Simulation summary

r2SCAN+D3(BJ)-ATM predicts that C6H2B2Cl2Se4 (#2) (remark: doubtful) has a directional harmonic mean hole mass ⟨1/mh*⟩⁻¹ of 3.323 m_0.

r2SCAN predicts that La2CdS4 (#227) has a directional harmonic mean hole mass ⟨1/mh*⟩⁻¹ of 0.865 m_0.

r2SCAN+SOC predicts that CsBiSSe (R3m) (+1.6% biaxial strain in the (0001) plane, other dimensions held) has a directional harmonic mean hole mass ⟨1/mh*⟩⁻¹ of 0.892 m_0, a strain energy of 4.012 meV/atom and a direction-averaged in-plane stress σip (positive for tension) of 1.194 GPa.

r2SCAN gives BaSrPb2Zn2N4 (#38) a directional harmonic mean hole mass ⟨1/mh*⟩⁻¹ of 0.285 m_0.

LDA gives Zn3AsCl3 (#6) a directional harmonic mean hole mass ⟨1/mh*⟩⁻¹ of 0.278 m_0.

PBEsol gives SrHfS3 (#63) a directional harmonic mean hole mass ⟨1/mh*⟩⁻¹ of 0.572 m_0.

rVV10 predicts that C2As2F12N2Te4 (#14) (under 3 GPa pressure) (remark: doubtful) has a directional harmonic mean hole mass ⟨1/mh*⟩⁻¹ of 1.857 m_0.

PBEsol gives BP (#136) (remark: doubtful: the gap is so narrow that the bands may be inverted) a directional harmonic mean hole mass ⟨1/mh*⟩⁻¹ of 0.382 m_0.

r2SCAN gives Sr2NbIrO6 (Fm-3m) (remark: doubtful) a directional harmonic mean hole mass ⟨1/mh*⟩⁻¹ of 1.573 m_0.

LDA predicts that C7H5N3O6 (P-1) has a directional harmonic mean hole mass ⟨1/mh*⟩⁻¹ of 4.097 m_0.

r2SCAN gives NaCuCdS2 (#156) (remark: doubtful) a directional harmonic mean hole mass ⟨1/mh*⟩⁻¹ of 0.334 m_0.

N12 gives BaBi2O6 (C2/c) a directional harmonic mean hole mass ⟨1/mh*⟩⁻¹ of 2.220 m_0.

PBEsol predicts that zircon GdVO4 (uniaxial [110] strain of +1.5%) (remark: doubtful) has a directional harmonic mean hole mass ⟨1/mh*⟩⁻¹ of 5.473 m_0.

HSE06 predicts that CsSrCO3F (#187) (-1% biaxial strain parallel to (11-20)) (remark: doubtful) has a directional harmonic mean hole mass ⟨1/mh*⟩⁻¹ of 2.161 m_0.

r2SCAN predicts that K4Li2AlGaP4 (#23) (+1.5% biaxial strain parallel to (001)) has a directional harmonic mean hole mass ⟨1/mh*⟩⁻¹ of 1.822 m_0, a strain energy of 1.973 meV/atom and a direction-averaged in-plane stress σip (positive for tension) of 0.959 GPa.

rev-vdW-DF2 gives Sn2HfF8 (#12) a directional harmonic mean hole mass ⟨1/mh*⟩⁻¹ of 1.134 m_0.

r2SCAN gives CdGa2GeAs4 (#121) a directional harmonic mean hole mass ⟨1/mh*⟩⁻¹ of 0.084 m_0, a VRH shear modulus G of 38.64 GPa, an E_Hill of 97.12 GPa, a c11 of 103.9 GPa and a c12 of 48.68 GPa.

HSE06+D3 gives C6H10N4O (#2) (under 1 GPa pressure) (remark: doubtful) a directional harmonic mean hole mass ⟨1/mh*⟩⁻¹ of 4.359 m_0.

PBEsol+D3(BJ) gives TeP2O6F2 (#147) a directional harmonic mean hole mass ⟨1/mh*⟩⁻¹ of 2.555 m_0.

r2SCAN gives Sr8Sn3GeP8 (P1) (remark: doubtful) a directional harmonic mean hole mass ⟨1/mh*⟩⁻¹ of 1.054 m_0.

LDA predicts that C10H8Cl2F2N2Pt (#2) (under 0.5 GPa pressure) (remark: doubtful) has a directional harmonic mean hole mass ⟨1/mh*⟩⁻¹ of 8.617 m_0.

GLLB-SC predicts that PbHfS3 (#161) has a directional harmonic mean hole mass ⟨1/mh*⟩⁻¹ of 0.766 m_0.

PBEsol gives GeTeF6 (#148) (under 10 GPa pressure) a directional harmonic mean hole mass ⟨1/mh*⟩⁻¹ of 0.537 m_0.

HSE06 gives Mg2YSbO6 (R3) (remark: doubtful) a directional harmonic mean hole mass ⟨1/mh*⟩⁻¹ of 3.348 m_0.